Calculated properties

## AlInY₂N₄ (space group P3m1)
MGGAC results
electron effective mass: 0.21 m0

## Cu₂Pt (space group Cmcm)
EAM (force field) results
average volume per atom: 12.1 Å³ per atom

## MgCd4ZnTe6 (space group P3m1)
DFT (PBEsol) results
incompressibility: 41 GPa

## hexagonal delafossite CuScO₂, +2.25% shear strain between [0001] and [11-20]
DFT (r2SCAN) results
frequency of the lowest Γ-point optical mode (negative values denote imaginary frequencies): 48.98 cm^-1

## TaLi₇O₆ (space group R3), -2.4% uniaxial strain along [0001]
OFR2 results
computed direct band gap: 4.769 eV

## NbIr (space group P2/m)
DFT (LDA) results
mean density of states in a window of roughly ±0.2 eV centred on EF: 0.972 states/eV per atom

## Li2MgSiSe4 (space group I-4)
PET-MAD-S 1.6 (machine-learned potential) results
polycrystalline shear modulus in the Voigt-Reuss-Hill approximation: 15.64 GPa
VRH-averaged elastic modulus E: 40.88 GPa
elastic stiffness coefficient c11: 48.12 GPa
elastic stiffness coefficient c12: 24.59 GPa
elastic stiffness coefficient c13: 31.07 GPa
elastic stiffness coefficient c33: 49.09 GPa

## IrLaH₆ (space group R3̄m), -2.4% biaxial strain in the (11-20) plane
DFT (PBEsol) results
energy relative to the unstrained structure: 5.303 meV per atom
half-trace of the in-plane stress tensor (compression negative): -4.079 GPa

## InMgZr₂ (space group Pmmm), on the lattice of Zr2ZnIn
hybrid DFT (HSE06) results
computed energy band gap: 0.00 eV

## MgB2GeO6 (space group R-3), +3% biaxial strain in the (11-20) plane
DFT (r2SCAN) results
unit-cell edge length c: 14.84 Å
ρ: 3.910 g/cc
average nearest-neighbour interatomic distance: 1.505 Å
shortest B–neighbor distance in the first coordination shell: 1.376 Å
distance from B to its farthest first-shell neighbor: 1.386 Å
out-of-plane strain ε⊥ for the (112̄0) orientation: -1.233 %

## Hg₂SeS (space group P4̄m2)
DFT (r2SCAN) results
Γ-point frequency of the computational cell's topmost phonon branch: 250.3 cm^-1
mixing enthalpy with respect to F4̄3m HgSe and F4̄3m HgS: 4.844 meV per atom

## NbTaAg₆S₈ (space group P4̄m2)
DFT (PBEsol) results
low-frequency dielectric constant: 5.5

## ZrTa5Al3C3 (space group Cm)
HSE03 results
mean density of states in a window of roughly ±0.4 eV centred on EF: 0.247 states/eV per atom
mixing enthalpy with respect to R3m Zr₂AlC and R3m Ta₂AlC: -13.72 meV per atom

## CuScSe₂ (space group C2/m)
PET-OMat-S+D3(BJ) (machine-learned potential) results
average volume per atom: 19.8 Å³ per atom

## HgMg₃O₄ (space group R3̄m)
DFT (r2SCAN) results
computed direct band gap: 1.648 eV

## hR24-WB₃ (space group R3̄m)
DFT (PBEsol) results
ΔEf: -0.33 eV/atom

## Ca₄AsSbO (space group I4mm), +0.8% biaxial strain in the (100) plane
DFT (PBEsol) results
remark: without LO-TO splitting
highest-frequency Γ mode without LO–TO splitting: 387 cm^-1

## La8AgAuAl2 (space group I4/mmm)
hybrid DFT (HSE06) results
mean density of states in a window of roughly ±0.4 eV centred on EF: 0.772 states/eV per atom

## Ga₂Ag₂La (space group I4/mmm)
PET-MAD-S 1.6 (machine-learned potential) results
incompressibility: 82 GPa

## Rh₂V (space group Cmcm)
DFT (r2SCAN) results
ΔEf: -0.36 eV/atom

## Sn₂ZnCdAs₄ (space group I4̄), at 3 GPa
TASK results
computed energy band gap: 0.79 eV

## CaSb₂SnO₆ (space group R3)
DFT (PBEsol) results
remark: doubtful
hole conductivity effective mass (directional harmonic mean): 8.726 m0

## InGa3P2As2 (space group R3m)
hybrid DFT (HSE06) results
a: 4.010 Å
unit-cell edge length c: 39.56 Å
ρ: 4.845 g/cc
average nearest-neighbour interatomic distance: 2.435 Å
shortest P–neighbor distance in the first coordination shell: 2.370 Å
distance from P to its farthest first-shell neighbor: 2.549 Å

## HgCu₂SiSeTe₃ (space group Cm)
AM05 results
remark: doubtful: the gap is so narrow that the bands may be crossed or inverted
computed energy band gap: 0.04 eV